When Li2AgBiF6 [No. 146] is calculated with r2SCAN, the average electron effective mass is 0.85 m₀.
When C15H12N4OS [No. 2] is calculated with r2SCAN+rVV10, the average electron effective mass is 4.20 m₀.
We ran r2SCAN+rVV10 on Cs2NbI5Br [No. 107] and found that its average electron effective mass is 1.30 m₀.
When Cs2SrCd2S4 [No. 12] is calculated with r2SCAN+rVV10, the average electron effective mass is 0.32 m₀.
We ran r2SCAN+U on TiV2O4 [No. 227] and found that its average electron effective mass is 4.80 m₀.
When SrCd5Cl12 [C2/m] is calculated with r2SCAN+rVV10, the average electron effective mass is 0.43 m₀.
We ran r2SCAN+U on NaCrF4 [No. 14] and found that its average electron effective mass is 2.50 m₀.
We ran r2SCAN+rVV10 on Ag2HgGeTe4 [No. 82] and found that its average electron effective mass is 0.03 m₀.